Q: What does MACE-MPA-0 (machine-learned potential) give for a tellurium-for-beryllium substitution in orthorhombic BeSiN$_2$ (space group Pna2$_1$, no. 33) (1 in 8)?
A: The substitution energy E$_{sub}$ is 9.56 eV.

Q: What does SCAN+rVV10 give for an arsenic-for-molybdenum substitution in 2H-MoTe$_2$ (1 in 8)?
A: The substitution energy E$_{sub}$ is 2.97 eV.

Task: estimate the GGA-PBEsol result for a silicon-for-aluminum substitution in Al1 Co2 Fe1 (space group Fm$\bar{3}$m, no. 225) (1 in 8).
Answer: substitution energy E$_{sub}$ -0.42 eV

Task: estimate the GGA-PBEsol result for a germanium-for-phosphorus substitution (site 3 of 3) in As1 In4 P2 Sb1 (space group Pmm2, no. 25) (1 in 8).
Answer: substitution energy E$_{sub}$ 0.97 eV

Task: estimate the GGA-PBEsol result for a bromine-for-oxygen substitution (site 2 of 4) in Cu1 Ga2 In1 O4 (space group P$\bar{1}$, no. 2) (1 in 16).
Answer: substitution energy E$_{sub}$ 2.21 eV

Q: What does r2SCAN+SOC give for a lutetium-for-scandium substitution in Al8 Ni1 Sc2 (space group P4/mmm, no. 123) (1 in 8)?
A: The substitution energy E$_{sub}$ is 0.16 eV.

Q: What does r²SCAN give for Zr substituting for Ta (site 3 of 3) in Ta3WO6 (space group R3) (1 in 12) (remark: doubtful: the cells may differ in a second way, such as a distortion that only some of them made, so their differences needn't come from the stated change)?
A: The substitution energy E$_{sub}$ is -2.62 eV.

Q: What does GGA-PBEsol give for a bismuth-for-titanium substitution in Hf1 Se3 Te1 Ti1 (space group P2$_1$/m, no. 11) (1 in 4) (remark: doubtful: it includes the strain energy of another functional's geometry)?
A: The substitution energy E$_{sub}$ is 3.05 eV.

Task: estimate the SevenNet-l3i5 (machine-learned potential) result for a tin-for-antimony substitution (site 3 of 4) in Ga4 Hg1 Sb4 Te1 (space group R3m, no. 160) (1 in 16).
Answer: substitution energy E$_{sub}$ 0.16 eV

Task: estimate the GGA-PBEsol result for Zr substituting for Ba in Ba2LaTaO6 (space group R-3) (1 in 8).
Answer: substitution energy E$_{sub}$ 2.96 eV

Q: What does r²SCAN give for a gold-for-iridium substitution (site 1 of 2) in Al2 Ir2 Mn1 Ni1 Ti2 (space group P$\bar{4}$m2, no. 115) (1 in 8)?
A: The substitution energy E$_{sub}$ is 1.82 eV.

Task: estimate the r2SCAN+D3(BJ) result for a selenium-for-oxygen substitution in cubic antiperovskite Ca$_3$SnO (1 in 7).
Answer: substitution energy E$_{sub}$ 3.98 eV

Q: What does revTPSS give for Bi substituting for Al in NiAs-type AlAs (space group P63/mmc) (1 in 18) (remark: doubtful: it includes the strain energy of another functional's geometry)?
A: The substitution energy E$_{sub}$ is 1.69 eV.

Task: estimate the r²SCAN result for a lead-for-indium substitution in Ba4 In2 Zn1 (space group I4/mmm, no. 139) (1 in 8).
Answer: substitution energy E$_{sub}$ -0.60 eV

Task: estimate the MACE-MPA-0 (machine-learned potential) result for O substituting for S (site 2 of 3) in Sc6SeS5 (space group C2/m) (1 in 20).
Answer: substitution energy E$_{sub}$ -1.20 eV

Task: estimate the MACE-MPA-0 (machine-learned potential) result for an aluminum-for-germanium substitution in stannite-type Cu$_2$ZnGeSe$_4$ (1 in 4).
Answer: substitution energy E$_{sub}$ -1.51 eV

Task: estimate the PET-MAD-S 1.6 (machine-learned potential) result for an arsenic-for-selenium substitution (site 4 of 5) in Cd1 Hg3 Se5 Zn1 (space group Imm2, no. 44) (1 in 15).
Answer: substitution energy E$_{sub}$ 1.47 eV

Q: What does HSE give for a germanium-for-carbon substitution (next to 4 Si) in C5 Si3 Ti2 (space group Imm2, no. 44) (1 in 25) (remark: doubtful: it includes the strain energy of another functional's geometry)?
A: The substitution energy E$_{sub}$ is 2.69 eV.

Task: estimate the r²SCAN result for S substituting for F (site 1 of 3) in NiBF5 (space group C2/c) (1 in 20) (remark: not the ground state).
Answer: substitution energy E$_{sub}$ 4.44 eV

Q: What does r2SCAN+SOC give for a tin-for-gallium substitution (10-fold site) in Cu2 Ga3 Sc3 (space group Cmcm, no. 63) (1 in 18) (remark: doubtful: it includes the strain energy of another functional's geometry)?
A: The substitution energy E$_{sub}$ is 0.28 eV.

Task: estimate the PET-OMAD-S (machine-learned potential) result for a tellurium-for-arsenic substitution (next to 4 Al) in Al3 As2 Ga1 N2 (space group P3m1, no. 156) (1 in 8).
Answer: substitution energy E$_{sub}$ 0.75 eV

Task: estimate the GGA-PBEsol result for a gallium-for-copper substitution (site 1 of 2) in kesterite Cu$_2$ZnSnSe$_4$ (space group I$\bar{4}$, no. 82) (1 in 8) (remark: doubtful).
Answer: substitution energy E$_{sub}$ 0.37 eV

Q: What does r2SCAN-L give for a zinc-for-platinum substitution (4-fold site) in Pt2 Si1 (space group P31m, no. 157) (1 in 18) (remark: doubtful: it includes the strain energy of another functional's geometry)?
A: The substitution energy E$_{sub}$ is 0.90 eV.

Task: estimate the HSE result for a zinc-for-boron substitution in B1 O3 Tl3 (space group P6$_3$/m, no. 176) (1 in 4) (remark: doubtful: it includes the strain energy of another functional's geometry).
Answer: substitution energy E$_{sub}$ 4.70 eV